Q: What does r2SCAN+U shifted to the HSE06 gap give for Mn2VO4(OH) (Pnma)?
A: The onset of direct absorption at 1 per μm is 2.88 eV, the calculated onset above band gap is 0.08 eV, the onset of direct absorption at 10 per μm is 3.07 eV, the direct absorption at 589 nm is 0.00 per μm and the efficiency of an ideal solar cell 0.5 μm thick by direct absorption is 6.0 %.

Task: estimate the r2SCAN shifted to the HSE06 gap result for Na4SnO4 (Cmcm).
Answer: onset of direct absorption at 1 per μm 3.88 eV, calculated onset above band gap 0.13 eV, onset of direct absorption at 10 per μm 4.35 eV, direct absorption at 589 nm 0.00 per μm and efficiency of an ideal solar cell 0.5 μm thick by direct absorption 0.1 %

Task: estimate the r2SCAN+rVV10 shifted to the HSE06 gap result for C6H2CdN2O4 (#14).
Answer: onset of direct absorption at 1 per μm 4.25 eV, calculated onset above band gap 0.08 eV, onset of direct absorption at 10 per μm 4.34 eV, direct absorption at 589 nm 0.00 per μm and efficiency of an ideal solar cell 0.5 μm thick by direct absorption 0.0 %

Task: estimate the r2SCAN shifted to the HSE06 gap result for K3Mg2SbO6 (C2/m).
Answer: onset of direct absorption at 1 per μm 5.25 eV, calculated onset above band gap 0.23 eV, onset of direct absorption at 10 per μm 5.72 eV, direct absorption at 589 nm 0.00 per μm and efficiency of an ideal solar cell 0.5 μm thick by direct absorption 0.0 %

Task: estimate the r2SCAN+rVV10 shifted to the HSE06 gap result for (C2H6OS)(CHBr3) (#9).
Answer: onset of direct absorption at 1 per μm 4.57 eV, calculated onset above band gap 0.09 eV, onset of direct absorption at 10 per μm 4.63 eV, direct absorption at 589 nm 0.00 per μm and efficiency of an ideal solar cell 0.5 μm thick by direct absorption 0.0 %

Task: estimate the r2SCAN shifted to the HSE06 gap result for Mo2LuRbO8 (#164).
Answer: onset of direct absorption at 1 per μm 5.61 eV, calculated onset above band gap 0.05 eV, onset of direct absorption at 10 per μm 5.69 eV, direct absorption at 589 nm 0.00 per μm and efficiency of an ideal solar cell 0.5 μm thick by direct absorption 0.0 %

Q: What does r2SCAN+rVV10 shifted to the HSE06 gap give for Ba2InO3I (P4/nmm)?
A: The onset of direct absorption at 1 per μm is 3.18 eV, the calculated onset above band gap is 0.20 eV, the onset of direct absorption at 10 per μm is 4.36 eV, the direct absorption at 589 nm is 0.00 per μm and the efficiency of an ideal solar cell 0.5 μm thick by direct absorption is 3.5 %.

Task: estimate the r2SCAN shifted to the HSE06 gap with spin–orbit coupling result for AuBiTl2Br6 (#1).
Answer: onset of direct absorption at 1 per μm 2.95 eV, calculated onset above band gap 0.26 eV, onset of direct absorption at 10 per μm 3.03 eV, direct absorption at 589 nm 0.00 per μm and efficiency of an ideal solar cell 0.5 μm thick by direct absorption 4.7 %

Q: What does r2SCAN+U shifted to the HSE06 gap give for rubidium hexafluorouranate(IV) (Rb2UF6) (#63)?
A: The onset of direct absorption at 1 per μm is 3.48 eV, the calculated onset above band gap is 0.05 eV, the onset of direct absorption at 10 per μm is 6.94 eV, the direct absorption at 589 nm is 0.00 per μm and the efficiency of an ideal solar cell 0.5 μm thick by direct absorption is 0.6 %.

Q: What does r2SCAN shifted to the HSE06 gap give for CdSO4·H2O (#14)?
A: The onset of direct absorption at 1 per μm is 6.71 eV, the calculated onset above band gap is 1.08 eV, the onset of direct absorption at 10 per μm is 7.62 eV, the direct absorption at 589 nm is 0.00 per μm and the efficiency of an ideal solar cell 0.5 μm thick by direct absorption is 0.0 %.

Task: estimate the r2SCAN shifted to the HSE06 gap with spin–orbit coupling result for Bi2SrF8 (#12).
Answer: onset of direct absorption at 1 per μm 5.20 eV, calculated onset above band gap 0.06 eV, onset of direct absorption at 10 per μm 5.51 eV, direct absorption at 589 nm 0.00 per μm and efficiency of an ideal solar cell 0.5 μm thick by direct absorption 0.0 %

Task: estimate the r2SCAN+rVV10 shifted to the HSE06 gap result for NaOH·4H2O (#5).
Answer: onset of direct absorption at 1 per μm 6.74 eV, calculated onset above band gap 0.27 eV, onset of direct absorption at 10 per μm 7.68 eV, direct absorption at 589 nm 0.00 per μm and efficiency of an ideal solar cell 0.5 μm thick by direct absorption 0.0 %

Q: What does r2SCAN+U shifted to the HSE06 gap give for Ni(VO)2(PO4)2·4H2O (#87)?
A: The onset of direct absorption at 1 per μm is 4.18 eV, the calculated onset above band gap is 0.29 eV, the onset of direct absorption at 10 per μm is 6.58 eV, the direct absorption at 589 nm is 0.00 per μm and the efficiency of an ideal solar cell 0.5 μm thick by direct absorption is 0.0 %.

Q: What does r2SCAN shifted to the HSE06 gap give for Pr4O8AsBr (#84) (remark: 4f levels left out)?
A: The onset of direct absorption at 1 per μm is 5.65 eV, the calculated onset above band gap is 0.10 eV, the onset of direct absorption at 10 per μm is 6.37 eV, the direct absorption at 589 nm is 0.00 per μm and the efficiency of an ideal solar cell 0.5 μm thick by direct absorption is 0.0 %.

Task: estimate the r2SCAN shifted to the HSE06 gap with spin–orbit coupling result for Rb2MgI2Cl2 (I4/mmm).
Answer: onset of direct absorption at 1 per μm 4.55 eV, calculated onset above band gap 0.21 eV, onset of direct absorption at 10 per μm 5.96 eV, direct absorption at 589 nm 0.00 per μm and efficiency of an ideal solar cell 0.5 μm thick by direct absorption 0.0 %

Task: estimate the r2SCAN+rVV10 shifted to the HSE06 gap result for C18H32N4O4 (#2).
Answer: onset of direct absorption at 1 per μm 6.13 eV, calculated onset above band gap 0.15 eV, onset of direct absorption at 10 per μm 6.28 eV, direct absorption at 589 nm 0.00 per μm and efficiency of an ideal solar cell 0.5 μm thick by direct absorption 0.0 %